First-principles data

formula  symmetry  experimental value  theory  result
Ta₂Nb₃C₂N₃  Amm2  -  MACE-MPA-0 (machine-learned potential)  mean atomic volume 11.2 Å³/atom
FeZnCr4O8  Cm  -  PBE+U  enthalpy of formation -2.22 eV atom⁻¹
ZrRuN₂  R-3m  -  PBE  calculated E_gap 0.40 eV
alpha-MnSO₄  -  formation enthalpy = -254.6 kcal/mol (298 K, evaluated from literature data)  PBE+U  enthalpy of formation -2.04 eV atom⁻¹